| compound | symmetry | case | method | remark | result |
|---|---|---|---|---|---|
| Ti₆BGaSi | P-6, No. 174 | - | PBEsol | - | ΔE_f -0.59 eV/atom |
| Rb₂GeSe₃ | C2/m, No. 12 | I_Se center (site 1 of 3), I doping level: 5.56% | optB88-vdW | doubtful | total magnetization of the cell 1 μ_B |
| MnP2O6 | P-31m | - | PBEsol | - | net magnetization 0.56 Bohr magnetons per atom |
| Ni2InSb | Pmn21 | - | AM05 | - | ΔE_f -0.09 eV/atom |
| In2NP | P3m1 | - | r2SCAN | - | atomic volume 20.4 Å³ per atom |
| AgAl | - | (11-20)-oriented film, roughly 9 Å in thickness, outermost Al sites occupied by Sn | PBE | - | work function φ 4.01 eV |
| ordered Sc₀.₂₅In₀.₅Al₀.₂₅N | - | (010)-oriented film, approximately 8 Å thick, indexed in the ordered unit cell, with P on the outermost N sites | HSEsol | - | IP 6.23 eV |
| TiMoCoAu | P4mm, No. 99 | - | PBE | without LO-TO splitting | highest Γ-point phonon frequency 262 cm-1 |
| YScAl₄N₆ | Pm, No. 6 | - | PBE | - | electron band mass 0.33 m₀ |
| Ba₂Zr₂N₃F₃ | P-4m2, No. 115 | neutral v_F center (4-fold site), calculated in a cell of 30 atoms | PBE | - | total magnetization of the cell 0.999 μ_B; max. atomic spin moment m_s 0.140 μ_B |
| HfSn₃O₈ | C222, No. 21 | neutral v_Sn center (site 2 of 2), calculated in a cell of 36 atoms | r2SCAN+rVV10 | - | total magnetization of the cell 4 μ_B; max. atomic spin moment m_s 0.815 μ_B |
| ordered Ta₀.₅Nb₀.₅SSe | C2/m, No. 12 | - | PBE+D3(BJ) | - | a-axis lattice constant 12.49 Å; unit cell dimension b 3.372 Å; c-axis lattice parameter 5.843 Å; density 6.749 g/cm^3; mean nearest-neighbour distance 2.508 Å; angle between the a and c axes of the conventional cell 97.28 degrees |